Calculated properties

ωB97M-V//ωB97X-D3(BJ) run on gas-phase dissociation SiF3(NMe2) → SiF3 + NMe2 (remark: not checked against measurements) finished: bond dissociation energy at 0 K = 4.58 eV
ωB97M-V//ωB97X-D3(BJ) run on the gas-phase dissociation ScCp2 → ScCp + Cp (remark: not checked against measurements) finished: bond dissociation energy at 0 K = 4.56 eV
r²SCAN-D4//ωB97X-D3(BJ) run on gas-phase dissociation Si(OH)(OtBu) → Si(OH) + OtBu (remark: not checked against measurements) finished: bond dissociation energy at 0 K = 4.62 eV
B2GP-PLYP-D3(BJ)//ωB97X-D3(BJ) run on gas-phase dissociation Al(tBu)3 → Al(tBu)2 + tBu (remark: not checked against measurements) finished: bond dissociation energy at 0 K = 2.79 eV
r²SCAN-D4//ωB97X-D3(BJ) run on the gas-phase dissociation AlMe2(hfac) → AlMe2 + hfac, hfac: hexafluoroacetylacetonato (remark: not checked against measurements) finished: bond dissociation energy at 0 K = 5.88 eV
r²SCAN-D4//ωB97X-D3(BJ) run on gas-phase dissociation AsH(NMe2) → AsH + NMe2 (remark: not checked against measurements) finished: bond dissociation energy at 0 K = 2.22 eV
r²SCAN-D4//ωB97X-D3(BJ) run on gas-phase dissociation Zr(MeCp)2(OMe) → Zr(MeCp)2 + OCH3 (remark: not checked against measurements) finished: bond dissociation energy at 0 K = 4.63 eV
r²SCAN-D4//ωB97X-D3(BJ) run on gas-phase dissociation TiCl(NMe2)2 → Ti(NMe2)2 + Cl (remark: not checked against measurements) finished: bond dissociation energy at 0 K = 5.13 eV
CCSD(T)//ωB97X-D3(BJ) run on vapor-phase Mo(O₂CH) splitting into one molybdenum atom and O₂CH (remark: not checked against measurements) finished: bond dissociation energy at 0 K = 3.81 eV
ωB97M-V//ωB97X-D3(BJ) run on gas-phase dissociation Me2SO → CH3S(O)CH2 + H, parent molecule: dimethyl sulfoxide (remark: not checked against measurements) finished: bond dissociation energy at 0 K = 4.32 eV
r²SCAN-D4//ωB97X-D3(BJ) run on bond scission in a free SiCl₂(OSiH₃) molecule to form SiCl₂ and SiH₃O (remark: not checked against measurements) finished: bond dissociation energy at 0 K = 3.89 eV
r²SCAN-D4//ωB97X-D3(BJ) run on the gas-phase dissociation Zr(CF3)(OMe)3 → Zr(CF3)(OMe)2 + OCH3 (remark: not checked against measurements) finished: bond dissociation energy at 0 K = 4.69 eV
B2GP-PLYP-D3(BJ)//ωB97X-D3(BJ) run on gas-phase dissociation WO2Et2 → W(O)Et2 + O (remark: not checked against measurements; a ground state's spin is unsure) finished: bond dissociation energy at 0 K = 7.82 eV
r²SCAN-D4//ωB97X-D3(BJ) run on gas-phase CrO₂(OH) fragmenting into CrO(OH) and atomic oxygen (remark: not checked against measurements; the double hybrid and the other functionals disagree) finished: bond dissociation energy at 0 K = 5.26 eV
B2GP-PLYP-D3(BJ)//ωB97X-D3(BJ) run on gas-phase TeOF₄ fragmenting into TeF₄ and atomic oxygen (remark: not checked against measurements) finished: bond dissociation energy at 0 K = 1.68 eV
CCSD(T)//ωB97X-D3(BJ) run on gas-phase dissociation SiH2(OMe) → SiH(OMe) + H (remark: not checked against measurements) finished: bond dissociation energy at 0 K = 2.29 eV
B2GP-PLYP-D3(BJ)//ωB97X-D3(BJ) run on gas-phase dissociation BCl2(SMe) → BCl(SMe) + Cl (remark: not checked against measurements) finished: bond dissociation energy at 0 K = 4.99 eV
PBE0-D3(BJ)//ωB97X-D3(BJ) run on the gas-phase dissociation SiMe3(acac) → SiMe2(acac) + CH3, acac: acetylacetonato (remark: not checked against measurements) finished: bond dissociation energy at 0 K = 1.73 eV
B2GP-PLYP-D3(BJ)//ωB97X-D3(BJ) run on gas-phase SbH₂Cl fragmenting into SbH₂ and atomic chlorine (remark: not checked against measurements) finished: bond dissociation energy at 0 K = 3.16 eV
CCSD(T)//ωB97X-D3(BJ) run on gas-phase dissociation ZrEtCl2 → ZrCl2 + C2H5 (remark: not checked against measurements) finished: bond dissociation energy at 0 K = 3.03 eV
r²SCAN-D4//ωB97X-D3(BJ) run on gas-phase dissociation MoCp(allyl)(CO) → MoCp(CO) + allyl (remark: not checked against measurements; a ground state's spin is unsure) finished: bond dissociation energy at 0 K = 3.24 eV
r²SCAN-D4//ωB97X-D3(BJ) run on bond scission in a free CF₃CH₂CF₃ molecule to form CF₃CH₂ and CF₃, parent molecule: 1,1,1,3,3,3-hexafluoropropane (remark: not checked against measurements) finished: bond dissociation energy at 0 K = 3.81 eV
PBE0-D3(BJ)//ωB97X-D3(BJ) run on gas-phase dissociation SiBr(NMe2)2 → SiBr(NMe2) + NMe2 (remark: not checked against measurements) finished: bond dissociation energy at 0 K = 2.00 eV
B2GP-PLYP-D3(BJ)//ωB97X-D3(BJ) run on gas-phase SeHF fragmenting into SeH and atomic fluorine (remark: not checked against measurements) finished: bond dissociation energy at 0 K = 3.20 eV
CCSD(T)//ωB97X-D3(BJ) run on the gas-phase dissociation SeO(OH)2 → SeO(OH) + OH (remark: not checked against measurements) finished: bond dissociation energy at 0 K = 2.93 eV
PBE0-D3(BJ)//ωB97X-D3(BJ) run on the gas-phase dissociation Ir(acac)(cod) → Ir(cod) + acac, acac: acetylacetonato, cod: 1,5-cyclooctadiene (remark: not checked against measurements) finished: bond dissociation energy at 0 K = 5.05 eV
CCSD(T)//ωB97X-D3(BJ) run on bond scission in a free Zn(SH)₂ molecule to form Zn(SH) and SH (remark: not checked against measurements) finished: bond dissociation energy at 0 K = 3.65 eV
ωB97M-V//ωB97X-D3(BJ) run on the gas-phase dissociation PClBr2 → PClBr + Br (remark: not checked against measurements) finished: bond dissociation energy at 0 K = 2.56 eV
B2GP-PLYP-D3(BJ)//ωB97X-D3(BJ) run on gas-phase dissociation GeH3(NEt2) → GeH3 + NEt2 (remark: not checked against measurements) finished: bond dissociation energy at 0 K = 3.02 eV
ωB97M-V//ωB97X-D3(BJ) run on gas-phase dissociation GeMe3(acac) → GeMe3 + acac, acac: acetylacetonato (remark: not checked against measurements) finished: bond dissociation energy at 0 K = 3.36 eV
r²SCAN-D4//ωB97X-D3(BJ) run on gas-phase SiFCl₂I fragmenting into SiCl₂I and atomic fluorine (remark: not checked against measurements) finished: bond dissociation energy at 0 K = 6.27 eV
CCSD(T)//ωB97X-D3(BJ) run on bond scission in a free BH₂(CO) molecule to form BH₂ and CO (remark: not checked against measurements) finished: bond dissociation energy at 0 K = 2.09 eV